DFT results

Q: What does ωB97M-V/C-PCM//B3LYP-D4 give for the aqueous cleavage of the Si-O bond of Si(OSiH3)2Cl-OSiH3 (a cluster model of SiO2) by water (helped by H3PO4) (3 further explicit waters, etchant at 1 mol/L, associative path) (remark: this method missed its lab check; a structure keeps a stray imaginary mode)?
A: The relative Gibbs energy of TS2 (2 H transfers, 25 °C, separated reactants = 0) is 68.8 kJ mol⁻¹.

Task: estimate the r2SCAN+rVV10 result for the reaction O-H* + O-WF5* → (O)2WF4* + HF (later ligand exchange; following O-H* + WF6 → O-WF5* + HF; the grafted W is bonded to one O of the surface) on hydroxylated (101) surface of α-cristobalite SiO2, 4.9 OH nm⁻², all single silanols (periodic surface cell, 1.63 nm²).
Answer: TS distance between the H and F atoms that become bonded 0.96 Å, TS distance between the W and O atoms that become bonded 2.00 Å, R(O-H) in the transition-state geometry, bond broken 1.64 Å, R(W-F) in the transition-state geometry, bond broken 2.36 Å and lower limit of the transition-state imaginary frequency 150 cm^-1

Q: What does BEEF-vdW on rev-vdW-DF2 geometries give for an ordered monolayer of the alcohol C8H18O (R-OH → RO* + ½ H2, R = octyl) on bare Pt(111) surface (remark: not checked against measurements; a small difference, which magnifies errors)?
A: The differential reaction energy per molecule from 3.75 to 4.28 molecules/nm² (negative = favorable) is 0.8 eV and the differential reaction energy per molecule from 4.28 to 5.00 molecules/nm² (negative = favorable) is 0.6 eV.

Q: What does PBE0-D3(BJ) give for gaseous cyclo[CH2CH2CHCHCHCHCHCH]?
A: The μ is 0.85 D, the highest occupied molecular orbital energy is -6.10 eV, the calculated HOMO/LUMO gap, ΔE(H-L) is 4.81 eV, the zero-point vibrational energy (ZPVE) is 412.2 kJ mol⁻¹ and the standard absolute entropy, 298 K is 344 J/(mol K).

Task: estimate the r2SCAN+rVV10//rev-vdW-DF2 result for the dissociation of adsorbed O2 into 2 O adatoms on Ir(211) at a Cp coverage of 1.6 nm⁻² (cell cross-section 1.82 nm^2) (remark: the same calculation in rev-vdW-DF2 missed its lab check on clean surfaces' barriers; the clean surface's value is doubtful; the clean surface's cell may differ in width).
Answer: TS energy shift, covered minus clean surface, gas-referenced -0.05 eV

Q: What does r2SCAN ΔSCF on r2SCAN+rVV10 geometries give for a surface Ta atom (bonded to 5 N, and to N of the adsorbate; 0.5 Å below the adsorbate-free surface's top heavy atom; one of 3 alike) beside intact adsorbed benzotriazole on bare cubic TaN(100), distorted (coverage 0.65 per nm²) (remark: its lab check passed, but had no case like this; the thin slab distorts; the surface is metastable, as it has a lower form; the slab is probably too thin, so it may be 0.4 eV off)?
A: The tantalum 4f7/2 core-electron binding energy shift (ΔCEBE) from the same level in the substrate is -0.09 eV, the Ta 4f7/2 BE shift from the substrate line (initial-state part only) is -0.21 eV and the Ta 4f7/2 final-state shift vs. the substrate line is 0.12 eV.

Task: estimate the PBE0-D3(BJ)/SMD//B3LYP-D4 result for the attack of aqueous H3PO4 that severs the Zn–O bond of Zn(OH)(H2O)2–OZn(OH)(H2O)2 (a molecular model of indium, gallium, zinc or tin oxides such as IGZO or ITO) (3 additional explicit water molecules, 1 M etchant, pathway in which the metal first binds the incoming group) (remark: this method missed its lab check; includes the metal's uptake of water; the metal may hold too few waters; forms with a further bridge, which can be much lower, were left out).
Answer: relative Gibbs energy of TS1 (Zn-O formation, 25 °C, separated reactants taken as zero) -55.7 kJ mol⁻¹, free energy of the second transition state (Zn–O bond breaking) relative to the isolated reactants at 25 °C -52.6 kJ mol⁻¹ and ΔG of the product complex vs. separated reactants (25 °C) -66.9 kJ mol⁻¹

Q: What does HSE06 on r2SCAN geometries give for an O atom (bonded to 3 In and 1 Zn at 2.07 to 2.18 Å) in amorphous InZnO_x (In/Zn = 2/1) (melt-quench model no. 3, without defects) (remark: such values missed their lab check; a learned potential made the glass)?
A: The electric quadrupole coupling constant C_Q of the O-17 nucleus is 3.01 MHz.

Q: What does HSE06 on r2SCAN geometries give for an O atom (bonded to 2 Ga and 1 Zn at 1.85 to 1.93 Å) in amorphous 1:3:6 indium-gallium-zinc oxide (melt-quench model no. 5, without defects) (remark: such values missed their lab check; a learned potential made the glass)?
A: The electric quadrupole coupling constant C_Q of the O-17 nucleus is 4.55 MHz.

Q: What does r2SCAN+rVV10 give for a monolayer of In2SeTe2 adopting the α-In2Se3 structure, layer sequence Te–In–Te–In–Se from top to bottom (the polar form is the one with its fourfold metal below, uniform polarization reversal at fixed lattice, at the transition state) (remark: not checked against measurements; rough, as the gap is nearly or fully closed)?
A: The min. In-Se bond length (In CN 6) is 2.68 Å, the longest In–Se bond length (6-fold coordinated In) is 2.76 Å, the min. In-Te bond length (In CN 6) is 3.01 Å, the longest In–Te bond length (6-fold coordinated In) is 3.35 Å, the min. In-Te bond length (In CN 4) is 2.73 Å and the longest In–Te bond length (4-fold coordinated In) is 2.84 Å.

Q: What does ωB97M-V//ωB97X-D3(BJ) give for gaseous Fe(OAc)3 (name: tris(acetato)iron) (remark: not checked against measurements)?
A: The IP_vert is 10.13 eV, the adiabatic IP is 9.37 eV, the EA_vert is 1.97 eV, the adiabatic EA is 2.62 eV and the vertical electron detachment energy of the anion is 3.44 eV.

Q: What does r2SCAN+rVV10 give for the band of the Al-O stretch of OH bonded to two Al (3 modes per cell) at the reacting site after the step O-H* + HfI4 → O-HfI3* + HI on (0001)-oriented α-Al2O3 with a hydroxylated surface (15.3 bridging OH sites/nm²) (supercell cross-section 1.4 nm²) (remark: such values missed their lab check in r2SCAN+rVV10; the product may have lower forms; less sure, as it couples to atoms that were held)?
A: The ν̃_harm of the band's lowest-wavenumber component is 677 cm^-1 and the highest harmonic frequency in the band is 698 cm^-1.

Task: estimate the DFT-r2SCAN result for B at the coincidence interface of Ir(111) with N-terminated wurtzite AlN(000-1) (most stable interstitial site, one solute atom per 0.77 nm², matched at 4:3 surface cells, rotated by 30°, AlN strained by 1% and 1%) (remark: not checked against measurements; an idealized interface, with no sites tried inside the AlN).
Answer: E_seg vs. interstitial solute in bulk Ir (E_seg < 0: segregation favored) -1.36 eV

Task: estimate the HSE06 at r2SCAN's lattice result for Mg_Si–F_C in 4H-SiC (4H polytype, charge -1, Cs symmetry, atom: the defect's F, with 1 Si and 1 Mg as neighbours).
Answer: Einstein frequency along the stiffest axis (all other atoms fixed) 653 cm^-1

Q: What does transition-state theory on PBEsol give for a single Co adatom on Ta(110) with Co in a quarter of its top layer (remark: not checked against measurements; a lower route may have been missed; it's partly embedded in the top layer; functionals disagree on its spin; the added element's arrangement is assumed)?
A: The rate constant k_hop(25 °C) per path, easiest direction is 1.3e-11 s⁻¹, the rate constant k_hop(100 °C) per path, easiest direction is 7.2e-07 s⁻¹, the rate constant k_hop(250 °C) per path, easiest direction is 0.19 s⁻¹ and the rate constant k_hop(400 °C) per path, easiest direction is 190 s⁻¹.

Q: What does PBEsol ΔSCF on r2SCAN+rVV10 geometries give for a C atom (bonded to 2 H, C and S) of intact adsorbed BuSH on bare (101) surface of anatase TiO2 (surface coverage 0.86 nm⁻²) (remark: its lab check passed, but had no case like this)?
A: The C 1s BE (vs. E_vac of the adsorbate-free surface, one-point calibration to experiment) is 290.87 eV.

Q: What does r2SCAN+rVV10//rev-vdW-DF2 give for the breakdown of adsorbed Al(N(CH3)2)2Cl into surface-bound Al(N(CH3)2)Cl and N(CH3)2 fragments on the aluminum-terminated (100) face of NiAl (remark: the same calculation in rev-vdW-DF2 missed its lab check)?
A: The reaction barrier measured from the adsorbed reactant is 0.95 eV and the ETS relative to the gas-phase reactant is -2.86 eV.

Q: What does HSE06 ΔSCF give for a Ga atom (bonded to 4 O at 1.80 to 1.91 Å; 4.6 Å from the defect's centre; 4.5 Å into the amorphous InGaZnO4 from the interface) at an O vacancy with added H (charge +3; 1.6 Å into the amorphous InGaZnO4 from the interface) in a stack of amorphous Al2O3 on an amorphous InGaZnO4 substrate (remark: atoms' shifts narrowly missed their lab check; one small model of the interface; includes a wider rearrangement of the stack; an unsure alignment; atoms move off their sites; the passivant doesn't stay bonded at the defect)?
A: The Ga 2p core-level shift relative to the same atom in the defect-free structure is 0.77 eV.

Q: What does DFT-HSE06 give for Li on In's site in InAlP2 in P-4m2 (remark: may be too deep)?
A: The emission FWHM at 300 K for electron capture in charge state -1 is 0.27 eV.

Task: estimate the LAK on r2SCAN geometries result for 3C-SiC (F-43m) with Se on 3.12% of the Si sites (1.5×10²¹ cm⁻³) (periodic array of neutral dopants, at the undoped r2SCAN lattice, site symmetry -43m, no spin-orbit coupling) (remark: not checked against measurements; another form is close in energy, and other methods may prefer it).
Answer: EF − EC (rigid-band approximation, undoped host at the same electron concentration) 0.940 eV and density of states at the Fermi energy for a rigid-band model of the pristine host with equal electron density 5.6e+21 per eV per cm³

Task: estimate the HSE06 on r2SCAN geometries result for a Ga atom (bonded to 4 O at 1.84 to 1.89 Å) (the higher in coupling of 2 such) in amorphous Ga-Zn oxide (Ga:Zn = 5:1) (defect-free, quenched sample 7) (remark: such values missed their lab check; a learned potential made the glass).
Answer: gallium-71 quadrupolar coupling C_Q 15.6 MHz

Q: What does PBEsol on HSE06 geometries give for Ga on Sn's site next to Ga on Sn's site in rutile SnO2 in P42/mnm (charge -1, spin 1/2, about Cs symmetry, nucleus: Sn with 6 O at 2.05 to 2.10 Å, 3.64 Å from the atom with the most spin) (remark: the isotropic part lacks core polarization)?
A: The ¹¹⁹Sn isotropic hyperfine parameter is 29.8 MHz and the ¹¹⁹Sn dipolar hyperfine coupling T (A∥ = a_iso + 2T) is -0.40 MHz.

Q: What does r2SCAN+rVV10 give for wurtzite GaN with Zn on 8.33% of the cation sites and Hf on 8.33% of the cation sites ((0001) film at +2% biaxial strain, one quasi-random Ga40Zn4Hf4N48 cell, uniform polarization reversal through the layered hexagonal structure)?
A: The average anion displacement during polarization switching, measured against the cations is 1.164 Å and the average dynamical charge per anion along the switching path is -3.05 e.

Task: estimate the PBEsol + non-self-consistent spin-orbit coupling on rescaled r2SCAN geometries result for a free-standing 1.08 nm thick (001) film of Al3Zr in No. 139 (D0₂₃-type film of 7 atomic planes, Al termination on both sides, surface cut 2.14 Å above the first Al/Zr plane beneath, T = 300 K, I ∥ [110]) (remark: not checked against measurements).
Answer: width-normalised Sharvin conductance GSh/W 7.90 G₀/nm, G_ballistic/A 0.570 ×10¹⁵ S/m², ratio of ballistic conductance per cross-sectional area to that of the bulk 1.31 and σ/σ_bulk (same constant τ) 1.15

Q: What does HSE06 on r2SCAN geometries give for an O atom (bonded to 4 Zn at 1.88 to 2.06 Å) in amorphous GaZnO_x (Ga/Zn = 1/2) (melt-quench model no. 5, without defects) (remark: such values missed their lab check; a learned potential made the glass; the sign means little, as η is near 1)?
A: The electric quadrupole coupling constant C_Q of the O-17 nucleus is 0.99 MHz.

Task: estimate the LAK on r2SCAN geometries result for an In atom (bonded to 6 O; 3.94 Å from the defect) at an O vacancy with one H 3.6 Å away (charge -1; as H on metal; the missing O was bonded to 1 In and 2 Ga; the metals nearest to the vacant site are In at 1.5 Å, Ga at 1.7 Å, In at 2.5 Å, Ga at 3.0 Å and Ga at 3.3 Å) in amorphous InGaO_x (In/Ga = 1/2) (remark: such values missed their lab check, which had only other elements; a learned potential made the glass; metals trap two of the electrons, and in HSE06 such forms are almost never as stable as charge +1).
Answer: ¹¹⁵In NMR quadrupolar coupling parameter C_Q 210 MHz

Q: What does harmonic transition-state theory on optB88-vdW//rev-vdW-DF2 give for the reaction H2* → 2 H* on Ru(0001) precovered with 0.6 cymene per nm² (1.59 nm² cell, cymene: p-cymene) (remark: the same calculation in rev-vdW-DF2 missed its lab check on clean surfaces' barriers; any barrier to entering the layer is left out)?
A: The log10 γ (reaction probability per gas-phase collision with the surface, no blocking by the layer, 300 °C) is 0.0.

Q: What does DFT-HSE06 give for N on O's site in amorphous In-Ga oxide (In:Ga = 1:5) (mean over sites) (remark: a learned potential made the glass; not checked against measurements, and a related check on crystals missed; a single hole may be bound too weakly)?
A: The charge-state transition level (0/+1) under the CBM is 1.28 eV, the charge-state transition level (-1/0) under the CBM is 1.14 eV, the charge-state transition level (0/+1) referenced to the VBM is 1.86 eV and the charge-state transition level (-1/0) referenced to the VBM is 2.01 eV.

Q: What does optB88-vdW//rev-vdW-DF2 give for the reaction SiI3N(CH3)2* → SiI2N(CH3)2* + I* on Si-terminated HfSi(210) (axes b < c < a) (remark: the same calculation in rev-vdW-DF2 missed its lab check; it probably has a faster way to split; further bonds break past the saddle)?
A: The ETS relative to the gas-phase reactant is -2.47 eV.

Task: estimate the rev-vdW-DF2//r2SCAN+rVV10 result for SiH2I2 adsorbed on fluorinated bixbyite In2O3(111) with 3.4 bridging F per nm² (non-dissociative adsorption, θ = 0.56 nm⁻²) (remark: not checked against measurements; partly dissociated, with a bond stretched by over 18%; at best metastable, as a reacted form is lower in r2SCAN+rVV10; a bond of the surface opens).
Answer: adsorption energy, negative when adsorption is favourable -1.54 eV

Task: estimate the HSE06 on r2SCAN geometries result for a Zn atom (bonded to 4 O; 3.40 Å from the defect) at an O vacancy holding two H (charge 0; as two H on metals; the missing O was bonded to 1 In, 1 Ga and 2 Zn; nearest metals Ga at 1.6 Å, Zn at 1.9 Å, In at 2.5 Å, Zn at 2.7 Å and Zn at 3.4 Å) in amorphous 4:2:3 indium-gallium-zinc oxide (remark: such values missed their lab check; a learned potential made the glass).
Answer: zinc-67 quadrupolar coupling C_Q 8.6 MHz

Q: What does ωB97M-V/C-PCM//B3LYP-D4 give for In-N bond breaking by H3PO4(aq) in InN modeled as an In(OH)F(H2O)-NHIn(OH)2(H2O) cluster (microsolvated by 3 additional H2O, etchant at 1 M, associative route (new group binds the metal first), not the lowest identified) (remark: this method missed its lab check; the metal has fewer neighbors than in many solids, so may react far more easily than its film; the metal may hold too few waters; ωB97M-V's barriers on metals are below measured ones; forms with a further bridge, which can be much lower, were left out)?
A: The maximum Gibbs energy rise from the reactants or any minimum to a later transition state at 25 °C is 79.8 kJ mol⁻¹.